Calculated properties

compound; symmetry; case; theory; strain perpendicular to the (0001) plane [%]
rhombohedral Ag3AsSe3; R3c, no. 161; +2.25% biaxial strain in the (0001) plane; PBEsol; -3.345
rhombohedral ordered Al0.5In0.5N; R3m, no. 160; +2% biaxial strain in the (0001) plane; PBEsol; -1.014
trigonal Fe2Ni; P-3m1, no. 164; -2% biaxial strain in the (0001) plane; PBE; 1.066
quartz-type boron phosphate; -; +2% biaxial strain in the (0001) plane; PBEsol; -0.771
1T-TiSe2; P-3m1; +0.5% biaxial strain in the (0001) plane; PBE+D3(BJ); -0.256
AgNiAsCl; R3m; +1.6% biaxial strain in the (0001) plane; PBE; -1.460
rhombohedral Li2IrOsO6; R-3, no. 148; -3% biaxial strain in the (0001) plane; PBE; 3.190
rhombohedral In5Cl9; R-3c, no. 167; -1.2% biaxial strain in the (0001) plane; PBEsol; 0.735